DFT results

crystal	system	theory	remark	result
wurtzite Al0.75Sc0.25N doped with Ti (12.5% of cation sites), charge-compensated by cation vacancies (4.17% of cation sites)	zero stress, one Al28Sc12Ti6N48 SQS supercell, coherent switching path through the planar layered-hexagonal structure	r²SCAN	not checked against measurements	transition-state energy for polarization switching, relative to the initial polar state 51.1 meV per formula unit; ΔE between final and initial polarization states, E_final − E_initial, with dopants kept on their original sites 9.4 meV per formula unit; half the switched polarization along c 94.5 μC/cm2
wurtzite ZnO co-doped with Na (25% of cation sites) and Ga (25% of cation sites)	stress-free, one Zn24Na12Ga12O48 SQS, most favourable unconstrained ferroelectric reversal path identified in a cell of 48 f.u.	r2SCAN+rVV10	not checked against measurements	transition-state energy for polarization switching, relative to the initial polar state 35.1 meV per formula unit
polar orthorhombic (Pca21) HfO2 with Si on 12.5% of the cation sites, with the dopants filling adjacent cation planes in turn, normal to the polar phase's a axis	stress-free, Hf28Si4O64 cell, lowest unconstrained path found for polarization reversal in 32 formula units	r2SCAN+rVV10	not checked against measurements; the saddle is unconfirmed	transition-state energy for polarization switching, relative to the initial polar state 39.2 meV per formula unit
Zn-doped wurtzite AlN with 12.5% cation substitution and compensating N vacancies on 4.17% of N sites	stress-free, one Al42Zn6N46 SQS, most favourable unconstrained ferroelectric reversal path identified in a cell of 48 f.u.	r²SCAN	not checked against measurements	transition-state energy for polarization switching, relative to the initial polar state 75.1 meV per formula unit
ZrO2 in the polar orthorhombic Pca2_1 structure with Gd replacing 3.12% and Sc replacing 3.12% of the cations, charge-balanced by vacancies on 1.56% of the O sites	zero stress, single Zr30GdScO63 SQS, homogeneous polarization switching via Pbcm, O ions crossing the cation planes	PBEsol	not checked against measurements	transition-state energy for polarization switching, relative to the initial polar state 134.5 meV per formula unit; ΔE between final and initial polarization states, E_final − E_initial, with dopants kept on their original sites 2.7 meV per formula unit; half the switched polarization along c 66.1 μC/cm2
Ca-doped polar orthorhombic Hf0.5Zr0.5O2 (Pca2₁) with Ca on 3.12% of cation sites and charge-compensating vacancies on 1.56% of O sites	(001)-oriented film at -3% biaxial strain, single Zr16Hf15CaO63 special quasirandom structure, lowest unconstrained polarization-switching path found for 32 formula units	r2SCAN+rVV10	not checked against measurements; the path passes a structure below both polar states	transition-state energy for polarization switching, relative to the initial polar state 26.1 meV per formula unit
Gd-doped wurtzite AlN with Gd on 8.33% of cation sites	(0001)-oriented film at 0% biaxial strain, single Al44Gd4N48 special quasirandom structure, lowest unconstrained polarization-switching path found for 48 formula units	r²SCAN	not checked against measurements	transition-state energy for polarization switching, relative to the initial polar state 68.4 meV per formula unit
wurtzite AlN with 8.33% In on the cation sublattice, the In atoms occupying only every other basal plane	free of stress, Al44In4N48 per cell, easiest unconstrained route found for 180° polarization switching in 48 formula units	LDA	not checked against measurements	transition-state energy for polarization switching, relative to the initial polar state 96.3 meV per formula unit
B-doped wurtzite GaN with B on 2.08% of cation sites	stress-free, one Ga47BN48 SQS, most favourable unconstrained ferroelectric reversal path identified in a cell of 48 f.u.	HSE06 on r2SCAN+rVV10 geometries	not checked against measurements	transition-state energy for polarization switching, relative to the initial polar state 110.1 meV per formula unit
polar orthorhombic (Pca21) ZrO2 with Al on 6.25% of the cation sites and F on 3.12% of the anion sites	stress-free, one quasi-random Zr30Al2O62F2 cell, uniform polarization reversal through the tetragonal structure	HSE06 on r2SCAN+rVV10 geometries	not checked against measurements	transition-state energy for polarization switching, relative to the initial polar state 42.6 meV per formula unit
wurtzite ZnO co-doped with Na (16.7% of cation sites) and Al (16.7% of cation sites)	zero stress, one Zn32Na8Al8O48 SQS supercell, coherent switching path through the planar layered-hexagonal structure	HSE06 on r2SCAN+rVV10 geometries	not checked against measurements	transition-state energy for polarization switching, relative to the initial polar state 89.5 meV per formula unit
Mg-doped polar orthorhombic ZrO2 (Pca2₁) with Mg on 3.12% of cation sites and charge-compensating vacancies on 1.56% of O sites	(111) film with εxx = εyy = 0% in the film plane, one Zr31MgO63 SQS supercell, homogeneous reversal, former spacer layers carrying the polarization afterwards and former polar layers acting as spacers	r²SCAN	not checked against measurements	transition-state energy for polarization switching, relative to the initial polar state 41.0 meV per formula unit; ΔE between final and initial polarization states, E_final − E_initial, with dopants kept on their original sites 19.0 meV per formula unit; half the switched polarization along c 47.6 μC/cm2
polar orthorhombic HfO2 (S.G. 29, Pca21), 4.69% O site vacancies, uncompensated	Hf32O61 cell at zero stress, coherent polarization reversal in which polar layers become spacers and vice versa	LDA	not checked against measurements	transition-state energy for polarization switching, relative to the initial polar state 74.4 meV per formula unit; ΔE between final and initial polarization states, E_final − E_initial, with dopants kept on their original sites 17.2 meV per formula unit; half the switched polarization along c 58.4 μC/cm2
polar orthorhombic (Pca21) Hf0.5Zr0.5O2 with Ge on 6.25% of the cation sites	(001) film at 0% biaxial strain, one quasi-random Hf15Zr15Ge2O64 cell, uniform polarization reversal with oxygen crossing the cation planes, through Pbcm	PBEsol	not checked against measurements	transition-state energy for polarization switching, relative to the initial polar state 162.9 meV per formula unit; ΔE between final and initial polarization states, E_final − E_initial, with dopants kept on their original sites 0.6 meV per formula unit; half the switched polarization along c 76.1 μC/cm2
Sc-doped wurtzite AlN with Sc on 16.7% of cation sites	(0001)-oriented film at 0% biaxial strain, single Al40Sc8N48 special quasirandom structure, lowest unconstrained polarization-switching path found for 48 formula units	r²SCAN	not checked against measurements	transition-state energy for polarization switching, relative to the initial polar state 74.7 meV per formula unit
Mg-doped wurtzite ZnO with Mg on 16.7% of cation sites	(0001)-oriented film at -3% biaxial strain, single Zn40Mg8O48 special quasirandom structure, lowest unconstrained polarization-switching path found for 48 formula units	LDA	not checked against measurements	transition-state energy for polarization switching, relative to the initial polar state 74.8 meV per formula unit